Al4Co8Nb3Ti in Pm-3m
functional: rSCAN
density of states within about 0.4 eV of the Fermi energy: 0.322 states/eV per atom
spin polarization ratio near the Fermi energy: 91.25 %
largest on-site spin moment: 1.065 Bohr magnetons

Ca2Ge3NiPt4 in P-4m2, neutral C(i) defect, periodic cell with 30 atoms
functional: DFT (r2SCAN)
maximum host-atom displacement: 0.359 angstrom

GeHfPt in Pnma, neutral H(i) defect, 24-atom host supercell, chemical potentials taken from the elemental phases
functional: r²SCAN+D3(BJ)+SOC
formation energy: 0.60 eV

AgPt(10-11) surface in R-3m, t_film = 4.8 Å
functional: DFT (r2SCAN)
density of states within about 0.2 eV of the Fermi energy: 0.909 states/eV per atom

Sc2TiO5 in Cmcm, (001) surface, 20.0 Å film
functional: DFT (r2SCAN)
ionization potential (IP): 7.63 eV

Sn9SrY2 in P4/mmm, neutral V(Sn) defect (site 4 of 4), periodic cell with 24 atoms
functional: BEEF-vdW
density of states within about 0.4 eV of the Fermi energy: 0.488 states/eV per atom

FeIO6Sr(11-20) surface in P312, t_film = 10.4 Å
functional: r²SCAN+rVV10
remark: not the ground state
total magnetic moment per atom: 0.44 μ_B/atom

Ba2Mg2ScBi4 in C2/m, (001) surface, 21.6 Å film
functional: MACE-MPA-0 (machine-learned potential)
specific surface energy: 0.33 J/m²

Bi2Pb2S5 in P-3m1, 2D form, 2 monolayers
functional: HSE12
ionization potential (IP): 6.55 eV

ErRu2Sn in I4/mmm
functional: DFT (r2SCAN)
atomic volume: 17.4 Å³ per atom

NiTi2 in Fd-3m, Ag(Ti) defect (6-fold site), substituted fraction x = 1/16
functional: rMS-RPBEl
remark: doubtful: it includes the strain energy of another functional's geometry
ΔE_sub: 1.12 eV

KO4Re in C2/c, Sr(K) defect, substituted fraction x = 1/4
functional: PET-OMat-S (machine-learned potential)
ΔE_sub: -1.47 eV